{"compound": "SrSnO2", "space_group": "Pmmn", "system": "(100) surface, atoms: as cut", "method": "HSE06, as a correction to r2SCAN+rVV10", "HSE06 ionization potential [eV]": 4.86, "HSE06 electron affinity [eV]": 3.06}
{"compound": "defect chalcopyrite HgGa2Se4(100) surface", "method": "HSE06, as a correction to r2SCAN+rVV10", "HSE06 ionization potential [eV]": 6.74, "HSE06 electron affinity [eV]": 4.84}
{"compound": "orthorhombic Cs2SiAs2(010) surface", "space_group": "Ibam", "method": "HSE06, as a correction to r2SCAN+rVV10", "remark": "about 0.5 eV less on a face of like energy", "HSE06 ionization potential [eV]": 2.38, "HSE06 electron affinity [eV]": 0.60}
{"compound": "tetragonal YZnAsO(100) surface", "space_group": "P4/nmm", "system": "against: CdTe", "method": "HSE06, as a correction to r2SCAN+rVV10", "HSE06 ionization potential [eV]": 4.17, "HSE06 electron affinity [eV]": 2.36}